DFT results

## NH2/NH-terminated β-Si3N4(0001) (6.0 and 6.0 nm⁻², respectively), reaction Al-N-H* + TaCl5 → Al-N-TaCl4* + HCl (next cycle's ligand exchange; following N-H* + AlMe3 → N-AlMe2* + CH4 and then N-AlMe2* + NH3 → N-AlMe(NH2)* + CH4 and then N-AlMe(NH2)* + NH3 → N-Al(NH2)2* + CH4; the grafted Al is bonded to one N and two NH2 of the surface), lateral cell size 1.50 nm²
HSE06-D3(BJ)//r2SCAN+rVV10 results
remark: r2SCAN+rVV10 missed its lab check on barriers; a higher saddle may lie on the way
barrier height measured from the separated reactants: -1.79 eV
reverse energy barrier starting from an intermediate: 0.25 eV

## otherwise clean InP(110) surface, reaction AsH3(g) + CH3* → AsH2* + CH4(g) (exchange with a surface group; the molecule's H atom bonds to the surface group's C atom, and the rest of the molecule stays on the surface) at a surface In atom, neighbouring P capped by H, 1.47 nm² simulation cell
transition-state theory on HSE06-D3(BJ)//r2SCAN+rVV10 results
remark: not checked against measurements
decadic logarithm of the rate per available site in 1/s, from the gas phase over the barrier, at 1 Torr and 400 °C: 1.1
decadic logarithm of the rate per available site in 1/s, from the gas phase over the barrier, at 1 Torr and 550 °C: 1.3
decadic logarithm of the rate per available site in 1/s, from the gas phase over the barrier, at 1 Torr and 700 °C: 1.4
log k (base 10, s⁻¹) referenced to the adsorbed state, T = 400 °C: 5.2
log k (base 10, s⁻¹) referenced to the adsorbed state, T = 550 °C: 6.4
log k (base 10, s⁻¹) referenced to the adsorbed state, T = 700 °C: 7.2